## KGa3 (space group I-4m2)
derived from G₀W₀@r2SCAN results
calculated absolute deviation of the G₀W₀ quasiparticle gap from 0.8 eV: 0.18 eV

## cesium palladium bismuth sulfide (CsPd<sub>5</sub>BiS<sub>2</sub>) (space group No. 123)
PBEsol results
theoretical density: 8.62 g/cm³
N(E<sub>F</sub>): 0.41 per eV per atom

## 1T-palladium ditelluride
r2SCAN+rVV10 results
E<sub>f</sub>: -0.35 eV per atom
lab value: formation enthalpy = -75.75 kJ/mol, or -0.2617 eV/atom (298.15 K, solution calorimetry)

## GaTeCl (space group Pnnm)
perturbation theory for the dielectric response (r2SCAN) results
high-frequency relative permittivity used in polaron modelling: 5.59

## bismuth indium selenide (BiInSe<sub>3</sub>) (space group No. 11)
HSE06+D3 results
cell volume per atom: 25.7 Å3/atom

## ordered Sr<sub>0.5</sub>Ca<sub>0.5</sub>Ga<sub>3</sub> (space group No. 119)
r2SCAN+rVV10 results
cell volume per atom: 21.3 Å3/atom

## sodium tin phosphide (NaSnP) (space group No. 160)
r²SCAN results
remark: without LO-TO splitting
top zone-centre optical mode: 312 1/cm

## Sr5(AsO4)3Cl (space group P63/m)
HSE06 results
calculated electronic band gap: 5.96 eV

## anti-Th3P4-type Y<sub>4</sub>Sb<sub>3</sub>
r²SCAN results
calculated electronic band gap: 0.00 eV

## In<sub>2</sub>SCl<sub>3</sub> (space group No. 166)
r2SCAN+rVV10 results
cell volume per atom: 26.1 Å3/atom

## RbIBrCl (space group Cm)
r2SCAN, of the electrons alone, at long wavelengths results
linear birefringence: 0.807
refr. index: 1.913

## HfHgBi (space group P4/nmm)
r²SCAN results
magnetic moment: 0.00 Bohr magnetons per atom